DFT results

1. clean Ru(0001) surface, reaction HfCl4 → HfCl3* + Cl* at a full inhibitor layer of hexanethiol (bound by HexSH → C6H13S* + ½ H2; 5.7 per nm²), less one molecule per cell,, cell footprint 1.57 nm²: r2SCAN+rVV10 (remark: the inhibitors move aside, over an unknown barrier) Hf–Cl distance between the reacting atoms in the transition state 3.02 angstrom, Hf–Ru distance between the reacting atoms in the transition state 3.61 angstrom, Cl–Ru distance between the reacting atoms in the transition state 2.47 angstrom
2. clean Cu(111) surface, reaction HfCl4 → HfCl3* + Cl* at a full inhibitor layer of acetylacetone (enol) (bound by Hacac → C5H7O2* + ½ H2; 2.7 per nm²), less one molecule per cell,, cell footprint 1.48 nm²: r2SCAN+rVV10 Hf–Cl distance between the reacting atoms in the transition state 3.02 angstrom, Cl–Cu distance between the reacting atoms in the transition state 2.40 angstrom
3. clean W(110) surface, reaction HfCl4 → HfCl3* + Cl* at a full inhibitor layer of 2,2,6,6-tetramethyl-3,5-heptanedione (enol) (bound by Hthd → C11H19O2* + ½ H2; 1.3 per nm²), less one molecule per cell,, cell footprint 1.48 nm²: r2SCAN+rVV10 Hf–Cl distance between the reacting atoms in the transition state 3.10 angstrom, Cl–W distance between the reacting atoms in the transition state 2.74 angstrom